F4 H1 Li5 (space group R-3m, #166) by DD-RSH-CAM (remark: doubtful: the k-mesh, or the interpolation on it, may be too coarse) => theoretical direct gap Eg,dir 9.853 eV
Ag3 Al2 In1 Se6 (space group I-4, #82), at p = 6 GPa by HSE06 => theoretical direct gap Eg,dir 2.026 eV